1. NiO$_{18}$V$_{11}$ (space group P1): r2SCAN density 5.06 g/cm³, energy above competing phases 24 meV/atom, cohesive energy 6.13 eV/atom, states at Fermi level 0.31 per eV per atom